Calculated properties

Compound	Space group	System	Functional	Remark	Surface formation energy [J/m^2]
tetragonal WCaO4 (001)	I4_1/a	5.8 Å film	PBE	-	0.4
trigonal LiSbTe2 (11-20)	P-3m1	8.5 Å film	PBEsol	-	0.4
tetragonal Fe2KAs2 (101)	I4/mmm	3.6 Å film	PET-OMat-S (machine-learned potential)	-	0.8
trigonal NiAl2 (11-20)	P-3m1	9.7 Å film	EAM (force field)	-	1.4
Pb2CGe	P63mc	(10-10) surface, 3.6 Å film	PBEsol	doubtful: it includes the strain energy of another functional's geometry	0.5
hexagonal GeO2 (0001)	-	9.5 Å film	r²SCAN	doubtful: it includes the strain energy of another functional's geometry	1.1
monoclinic Mg2Li3 (001)	C2/m	8.9 Å film	PBE	-	0.7
fluorite-type CoSi2	Fm-3m	(110) surface, 3.8 Å film	MACE-MPA-0 (machine-learned potential)	-	1.6
CsCl-type CsBr (110)	Pm-3m	15.0 Å film	r2SCAN+D3(BJ)	doubtful: it includes the strain energy of another functional's geometry	0.2
monoclinic Mn2SiGe (100)	P2_1	13.7 Å film	PBE	doubtful: it includes the strain energy of another functional's geometry	1.5
monoclinic Mo5W2 (001)	C2/m	5.2 Å film	EAM (force field)	-	2.6
trigonal NbTaC (11-20)	P3m1	7.8 Å film	PBE	-	3.2
HfZrO4	Cmmm	(100) surface, 13.7 Å film	MACE-MPA-0 (machine-learned potential)	-	0.8
Cu3Au-type Pt3V (111)	-	6.8 Å film	PET-OMat-S (machine-learned potential)	-	1.6
wurtzite CdSe (11-20)	-	8.6 Å film	WC	doubtful: it includes the strain energy of another functional's geometry	0.3
tetragonal AuZr2 (100)	I4/mmm	6.6 Å film	PBE	-	1.6